Compound  System  Theory  Remark  Result
atomic O on the TiN(100) surface  O coverage 1.4 atoms/nm², lowest-energy site  r2SCAN+rVV10 on rescaled rev-vdW-DF2 geometries  the same calculation in rev-vdW-DF2 missed its lab check on pure metals  adsorption energy (O taken from gaseous H2O minus H2, negative if exothermic) -0.75 eV
atomic C on the Si-terminated C49-TiSi2(021) surface  axes a < c < b, 1.2 C atoms/nm², most stable site  r2SCAN+rVV10 on rescaled rev-vdW-DF2 geometries  the same calculation in rev-vdW-DF2 missed its lab check on pure metals; the real surface would probably be partly covered by its own adatoms  adsorption energy (C taken from gaseous CH4 minus 2 H2, negative if exothermic) 1.39 eV
clean InAs(001)-β2(2×4)  reaction InCl(g) → InCl* (adsorption of a growth species), 2.96 nm² supercell  rev-vdW-DF2//r2SCAN+rVV10  not checked against measurements  adsorption energy (negative if bound) -1.24 eV
atomic C on the Al-terminated γ-TiAl(110) surface  indices of the four-atom cell, 1.5 C atoms/nm², most stable site  rev-vdW-DF2  this method missed its lab check on pure metals  adsorption energy (C taken from gaseous CH4 minus 2 H2, negative if exothermic) 1.23 eV